DFT results

DFT-r2SCAN run on KSbTe2 (R-3m), (10-14) surface finished: ionization potential = 4.49 eV
DFT-r2SCAN run on TlLuS2 (R-3m), (0001)-oriented surface finished: ionization potential = 4.36 eV
DFT-r2SCAN run on ordered Mg0.5Hg0.5O (R-3m), (01-12)-oriented surface finished: ionization potential = 6.08 eV
DFT-r2SCAN run on CuGa7As6Te2 (P-4m2), (001)-oriented surface finished: ionization potential = 5.15 eV
r2SCAN+rVV10 run on Na5BaI7 (Cmcm), (130) surface finished: ionization potential = 5.94 eV
r2SCAN+rVV10 run on Ba2Ge2Se5 (Pnma), (011)-oriented surface finished: ionization potential = 4.50 eV
DFT-r2SCAN run on CuInSnS4 (P4122), (001)-oriented surface finished: ionization potential = 5.72 eV
DFT-r2SCAN run on Hg3CdTe4 (P-43m), (100) surface finished: ionization potential = 5.34 eV
r2SCAN+U run on BiNiO(AsO4) (P-1), (100)-oriented surface finished: ionization potential = 5.92 eV
r2SCAN+rVV10 run on CdSiSb2 (I-42d), (110)-oriented surface finished: ionization potential = 4.93 eV
DFT-r2SCAN run on Sr2Ga2O5 (Pbca), (100) surface finished: ionization potential = 4.88 eV
r2SCAN+rVV10 run on BaAg2GeS4 (I-42m), (001)-oriented surface finished: ionization potential = 5.24 eV
DFT-r2SCAN run on LiSr2Nb3O10 (I-4m2), (001) surface finished: ionization potential = 5.97 eV
DFT-r2SCAN run on Na2BaSnS4 (I-42m), (100) surface finished: ionization potential = 6.49 eV
DFT-r2SCAN run on chromium(II) orthosilicate (Fddd), (111)-oriented surface finished: ionization potential = 3.99 eV
DFT-r2SCAN run on sodium niobate (Pnma), (011)-oriented surface finished: ionization potential = 6.11 eV
DFT-r2SCAN run on PbCu2O2 (C2/c), (111) surface finished: ionization potential = 4.41 eV
DFT-r2SCAN run on pyrochlore In2Ru2O7, (110)-oriented surface finished: ionization potential = 4.87 eV
DFT-r2SCAN run on KSrBiHfO6 (F-43m), (110)-oriented surface finished: ionization potential = 6.57 eV
r2SCAN+rVV10 run on KTmBr4 (C2/c), (110) surface (remark: 4f levels left out) finished: ionization potential = 6.90 eV
r2SCAN+D4 run on HoSeBr (Pmmn), (001) surface (remark: 4f levels left out) finished: ionization potential = 6.67 eV
r2SCAN+rVV10 run on NaSbI4 (C2/m), (100)-oriented surface finished: ionization potential = 6.46 eV
DFT-r2SCAN run on K(HF)(H2PO4) (P21/c), (010)-oriented surface finished: ionization potential = 7.80 eV
r2SCAN+rVV10 run on NaYSe2 (R-3m), (10-14)-oriented surface finished: ionization potential = 5.31 eV